crystal	symmetry	case	theory	remark	result
beta-Cu$_{4}$BaS$_{3}$	-	point defect V$_{\mathrm{Ba}}$	HSE06	The perfect crystal gains by a distortion that a defect or a carrier set off in another calculation, so it is probably unstable at 0 K, and these numbers are for the undistorted form	(0/-) charge transition level above the VBM 0.01 eV; (0/-) charge transition level below the CBM 0.87 eV; (-/2-) charge transition level above the VBM 0.06 eV; (-/2-) charge transition level below the CBM 0.82 eV
zirconium diphosphate (ZrP$_{2}$O$_{7}$)	Pnnm	point defect Al$_{\mathrm{Zr}}$	r2SCAN with HSE06 band edges	further charges may be stable; The perfect crystal gains by a distortion that a defect or a carrier set off in another calculation, so it is probably unstable at 0 K, and these numbers are for the undistorted form	(0/-) charge transition level above the VBM 1.95 eV; (0/-) charge transition level below the CBM 4.12 eV
inverse spinel zinc orthostannate	Imma	point defect Sb$_{\mathrm{Sn}}$	HSE06	-	(+/0) charge transition level above the VBM 2.79 eV; (+/0) charge transition level below the CBM 0.03 eV
ordered CdSe$_{0.5}$S$_{0.5}$	P3m1	point defect Li$_{\mathrm{Cd}}$, site 1a at 0 0 0	HSE06	further charges may be stable	(+/-) charge transition level above the VBM 0.17 eV; (+/-) charge transition level below the CBM 1.57 eV
CaBa$_{2}$C$_{6}$O$_{6}$N$_{6}$	R$\bar{3}$	point defect Ba$_{\mathrm{Ca}}$	r2SCAN with HSE06 band edges	-	(+/0) charge transition level above the VBM 0.92 eV; (+/0) charge transition level below the CBM 5.11 eV
Al$_{2}$GaN$_{3}$	Cc	point defect H$_{\mathrm{i}}$	r2SCAN with HSE06 band edges	-	(+/-) charge transition level above the VBM 2.99 eV; (+/-) charge transition level below the CBM 1.57 eV
ordered Cd$_{0.2}$Zn$_{0.8}$Se	I$\bar{4}$m2	point defect Se$_{\mathrm{Cd}}$	HSE06	further charges may be stable	(2+/+) charge transition level above the VBM 0.08 eV; (2+/+) charge transition level below the CBM 2.03 eV; (+/0) charge transition level above the VBM 0.41 eV; (+/0) charge transition level below the CBM 1.71 eV; (0/2-) charge transition level above the VBM 1.78 eV; (0/2-) charge transition level below the CBM 0.33 eV
silicon disulfide (SiS$_{2}$)	P2$_{1}$/c	point defect Ti$_{\mathrm{Si}}$	HSE06	-	(0/-) charge transition level above the VBM 2.74 eV; (0/-) charge transition level below the CBM 1.34 eV